When a free-standing (111) film of 6 cation layers cut from polar orthorhombic (Pca21) HfO2 (polar axis c, with 1 × (OH⁻ added on the positive face and H⁺ added on the negative face), doped with 2 Gd for Hf and 1 O vacancy per 45 Å² cell, dopants in the outermost cation layer at the polarization's positive face) is calculated with r²SCAN on r²SCAN+rVV10 geometries (remark: not checked against measurements; includes a lasting rearrangement of the host), the solution energy (taking up bixbyite Gd2O3 and giving off monoclinic HfO2) is -0.974 eV per Gd.